HSE06 on r²SCAN+rVV10 geometries run on 5-layer stack of WSe2 in AbA CaC AcA CaC AcA stacking, stacking listed bottom to top, anions in uppercase (remark: not checked against measurements) finished: vacuum-aligned VBM at Γ (upper-side vacuum) = -5.242 eV, share of the VBM partial charge density in layer 1 from the bottom = 7 %, share of the VBM partial charge density in layer 2 from the bottom = 28 %, share of the VBM partial charge density in layer 3 from the bottom = 36 %, share of the VBM partial charge density in layer 4 from the bottom = 24 %, share of the VBM partial charge density in layer 5 from the bottom = 5 %
HSE06 on r²SCAN+rVV10 geometries run on 4-layer WS2 with AbA BcB AbA BaB stacking, stacking listed bottom to top, anions in uppercase (remark: not checked against measurements) finished: vacuum-aligned VBM at Γ (upper-side vacuum) = -5.532 eV, share of the VBM partial charge density in layer 1 from the bottom = 12 %, share of the VBM partial charge density in layer 2 from the bottom = 45 %, share of the VBM partial charge density in layer 3 from the bottom = 35 %, share of the VBM partial charge density in layer 4 from the bottom = 7 %, conduction band edge at K with respect to the vacuum level above the slab = -3.805 eV